Simulation summary

Interstitial He in ZnGa (Cmcm) was studied in r2SCAN (remark: for that concentration alone), where its binding energy E$_{b}$ of one inserted He atom equals -1.68 eV.
Within r2SCAN, interstitial He in Sc2FeC2 (C2/m) (remark: in a cell of 20 atoms) is found to have a binding energy E$_{b}$ of one inserted He atom of -1.47 eV and a volume change on inserting one He atom of 5.1 Å3.
Within r2SCAN, the He$_{i}$ defect in monoclinic TaP$_{2}$ (C2/m, monoclinic) (remark: in a cell of 18 atoms) is found to have a binding energy E$_{b}$ of one inserted He atom of -2.75 eV and a volume change on inserting one He atom of 5.8 Å3.
Within PBEsol, the He$_{i}$ defect in rhombohedral HfTiC$_{2}$ (R$\bar{3}$m, rhombohedral) is found to have a binding energy E$_{b}$ of one inserted He atom of -4.85 eV, a volume change on inserting one He atom of 6.1 Å3 and a M$_{tot}$(host cell + one He atom) − M$_{tot}$(host cell) of 0.00 Bohr magnetons.
Within r2SCAN, the He$_{i}$ defect in cubic MgSi$_{23}$ (Pm$\bar{3}$n, cubic) is found to have a binding energy E$_{b}$ of one inserted He atom of -0.04 eV, a volume change on inserting one He atom of 0.0 Å3 and a M$_{tot}$(host cell + one He atom) − M$_{tot}$(host cell) of 0.00 Bohr magnetons.
The He$_{i}$ defect in monoclinic Hf$_{3}$Zr$_{2}$N$_{4}$ (C2/m, monoclinic) was studied in r2SCAN, where its binding energy E$_{b}$ of one inserted He atom equals -2.92 eV, its volume change on inserting one He atom equals 4.8 Å3 and its M$_{tot}$(host cell + one He atom) − M$_{tot}$(host cell) equals 0.00 Bohr magnetons.
The He$_{i}$ defect in hexagonal LaCuIn (P$\bar{6}$2m, hexagonal) was studied in r2SCAN, where its binding energy E$_{b}$ of one inserted He atom equals -1.53 eV, its volume change on inserting one He atom equals 8.3 Å3 and its M$_{tot}$(host cell + one He atom) − M$_{tot}$(host cell) equals 1.14 Bohr magnetons.
Within r2SCAN, the He$_{i}$ defect in cubic Zr$_{3}$Zn$_{3}$N (Fd$\bar{3}$m, cubic) is found to have a binding energy E$_{b}$ of one inserted He atom of -2.72 eV, a volume change on inserting one He atom of 3.0 Å3 and a M$_{tot}$(host cell + one He atom) − M$_{tot}$(host cell) of 0.00 Bohr magnetons.
The He$_{i}$ defect in cubic Gd$_{3}$Ga$_{5}$O$_{12}$ (Ia$\bar{3}$d, cubic) was studied in r2SCAN, where its binding energy E$_{b}$ of one inserted He atom equals -1.50 eV, its volume change on inserting one He atom equals 3.7 Å3 and its M$_{tot}$(host cell + one He atom) − M$_{tot}$(host cell) equals 0.00 Bohr magnetons.
Within r2SCAN, the He$_{i}$ defect in triclinic Ta$_{6}$S (P$\bar{1}$, triclinic) is found to have a binding energy E$_{b}$ of one inserted He atom of -2.98 eV, a volume change on inserting one He atom of 5.9 Å3 and a M$_{tot}$(host cell + one He atom) − M$_{tot}$(host cell) of 0.00 Bohr magnetons.
Within r2SCAN, interstitial He in GaTi4N3 (P63/mmc) is found to have a binding energy E$_{b}$ of one inserted He atom of -3.33 eV, a volume change on inserting one He atom of 6.7 Å3 and a M$_{tot}$(host cell + one He atom) − M$_{tot}$(host cell) of 0.00 Bohr magnetons.
Within r2SCAN, interstitial He in MnNi7 (Fm-3m) is found to have a binding energy E$_{b}$ of one inserted He atom of -4.49 eV, a volume change on inserting one He atom of 8.4 Å3 and a M$_{tot}$(host cell + one He atom) − M$_{tot}$(host cell) of 0.40 Bohr magnetons.
The He$_{i}$ defect in monoclinic HgSn$_{3}$SbP (P2$_{1}$/m, monoclinic) was studied in r²SCAN+rVV10, where its binding energy E$_{b}$ of one inserted He atom equals -0.66 eV, its volume change on inserting one He atom equals 11.1 Å3 and its M$_{tot}$(host cell + one He atom) − M$_{tot}$(host cell) equals 0.00 Bohr magnetons.
The He$_{i}$ defect in tetragonal Hf$_{4}$NbN$_{5}$ (I4/m, tetragonal) was studied in r2SCAN, where its binding energy E$_{b}$ of one inserted He atom equals -4.24 eV, its volume change on inserting one He atom equals 6.5 Å3 and its M$_{tot}$(host cell + one He atom) − M$_{tot}$(host cell) equals 0.00 Bohr magnetons.
The He$_{i}$ defect in hexagonal GaZr$_{4}$N$_{3}$ (P6$_{3}$/mmc, hexagonal) was studied in r2SCAN, where its binding energy E$_{b}$ of one inserted He atom equals -2.30 eV, its volume change on inserting one He atom equals 6.2 Å3 and its M$_{tot}$(host cell + one He atom) − M$_{tot}$(host cell) equals 0.00 Bohr magnetons.
The He$_{i}$ defect in tetragonal Zr$_{8}$C$_{4}$O (P$\bar{4}$m2, tetragonal) was studied in r2SCAN (remark: in a cell of 13 atoms), where its binding energy E$_{b}$ of one inserted He atom equals -2.35 eV and its volume change on inserting one He atom equals 4.8 Å3.
Within r2SCAN, the He$_{i}$ defect in rhombohedral HfZrN$_{2}$ (R$\bar{3}$m, rhombohedral) is found to have a binding energy E$_{b}$ of one inserted He atom of -3.90 eV, a volume change on inserting one He atom of 5.4 Å3 and a M$_{tot}$(host cell + one He atom) − M$_{tot}$(host cell) of 0.00 Bohr magnetons.
The He$_{i}$ defect in tetragonal BaCu$_{8}$P$_{4}$ (I4/m, tetragonal) was studied in r2SCAN, where its binding energy E$_{b}$ of one inserted He atom equals -1.37 eV, its volume change on inserting one He atom equals 7.7 Å3 and its M$_{tot}$(host cell + one He atom) − M$_{tot}$(host cell) equals 0.00 Bohr magnetons.
Within r2SCAN, the He$_{i}$ defect in orthorhombic Ti$_{3}$GaC (Cmcm, orthorhombic) is found to have a binding energy E$_{b}$ of one inserted He atom of -2.56 eV, a volume change on inserting one He atom of 3.2 Å3 and a M$_{tot}$(host cell + one He atom) − M$_{tot}$(host cell) of 0.00 Bohr magnetons.
The He$_{i}$ defect in hexagonal CaNi$_{3}$ZnAl (P$\bar{6}$2m, hexagonal) was studied in r2SCAN, where its binding energy E$_{b}$ of one inserted He atom equals -1.07 eV, its volume change on inserting one He atom equals 3.1 Å3 and its M$_{tot}$(host cell + one He atom) − M$_{tot}$(host cell) equals 0.00 Bohr magnetons.
Within r²SCAN+rVV10, the He$_{i}$ defect in tetragonal Cu$_{3}$AsTe$_{4}$ (I$\bar{4}$2m, tetragonal) is found to have a binding energy E$_{b}$ of one inserted He atom of -0.63 eV, a volume change on inserting one He atom of 4.8 Å3 and a M$_{tot}$(host cell + one He atom) − M$_{tot}$(host cell) of 0.00 Bohr magnetons.
Interstitial He in Sr2Pt4Si2As (I-4m2) was studied in r2SCAN, where its binding energy E$_{b}$ of one inserted He atom equals -1.16 eV, its volume change on inserting one He atom equals 4.6 Å3 and its M$_{tot}$(host cell + one He atom) − M$_{tot}$(host cell) equals 0.00 Bohr magnetons.
Within r2SCAN, the He$_{i}$ defect in trigonal Sc$_{2}$C (P$\bar{3}$m1, trigonal) (remark: in a cell of 18 atoms) is found to have a binding energy E$_{b}$ of one inserted He atom of -1.04 eV and a volume change on inserting one He atom of 3.0 Å3.
Within r2SCAN, the He$_{i}$ defect in rhombohedral Rh$_{10}$GeAs$_{4}$ (R$\bar{3}$m, rhombohedral) is found to have a binding energy E$_{b}$ of one inserted He atom of -1.79 eV, a volume change on inserting one He atom of 3.4 Å3 and a M$_{tot}$(host cell + one He atom) − M$_{tot}$(host cell) of 0.00 Bohr magnetons.
Within r2SCAN, the He$_{i}$ defect in monoclinic Sc$_{5}$SbTe$_{5}$ (C2/m, monoclinic) is found to have a binding energy E$_{b}$ of one inserted He atom of -0.35 eV, a volume change on inserting one He atom of 4.8 Å3 and a M$_{tot}$(host cell + one He atom) − M$_{tot}$(host cell) of 0.00 Bohr magnetons.
The He$_{i}$ defect in orthorhombic Zr$_{3}$InN (Cmcm, orthorhombic) was studied in r2SCAN, where its binding energy E$_{b}$ of one inserted He atom equals -2.41 eV, its volume change on inserting one He atom equals 5.8 Å3 and its M$_{tot}$(host cell + one He atom) − M$_{tot}$(host cell) equals 0.00 Bohr magnetons.
The He$_{i}$ defect in Zr$_{2}$SnC MAX phase was studied in r2SCAN, where its binding energy E$_{b}$ of one inserted He atom equals -2.81 eV, its volume change on inserting one He atom equals 6.0 Å3 and its M$_{tot}$(host cell + one He atom) − M$_{tot}$(host cell) equals 0.00 Bohr magnetons.
Within r2SCAN, interstitial He in rock-salt ScS (Fm-3m) is found to have a binding energy E$_{b}$ of one inserted He atom of -2.46 eV, a volume change on inserting one He atom of 8.4 Å3 and a M$_{tot}$(host cell + one He atom) − M$_{tot}$(host cell) of 0.00 Bohr magnetons.
Within r2SCAN, the He$_{i}$ defect in monoclinic Ca$_{2}$Pt$_{6}$Ge (C2/m, monoclinic) (remark: in a cell of 18 atoms) is found to have a binding energy E$_{b}$ of one inserted He atom of -1.31 eV and a volume change on inserting one He atom of 4.7 Å3.
Within r2SCAN, the He$_{i}$ defect in orthorhombic ZrOsSi (Pnma, orthorhombic) is found to have a binding energy E$_{b}$ of one inserted He atom of -3.19 eV, a volume change on inserting one He atom of 5.4 Å3 and a M$_{tot}$(host cell + one He atom) − M$_{tot}$(host cell) of 0.00 Bohr magnetons.
Interstitial He in V3GaC2 (P63/mmc) was studied in r2SCAN, where its binding energy E$_{b}$ of one inserted He atom equals -4.00 eV, its volume change on inserting one He atom equals 7.4 Å3 and its M$_{tot}$(host cell + one He atom) − M$_{tot}$(host cell) equals 0.00 Bohr magnetons.
Interstitial He in Ti5NbC4 (C2/m) was studied in r2SCAN, where its binding energy E$_{b}$ of one inserted He atom equals -2.43 eV, its volume change on inserting one He atom equals 4.7 Å3 and its M$_{tot}$(host cell + one He atom) − M$_{tot}$(host cell) equals -1.64 Bohr magnetons.